Computed values

With HSE06, we obtain for Ge1 O4 Sn1 (Pmmm) a calculated smallest direct gap of 2.743 eV.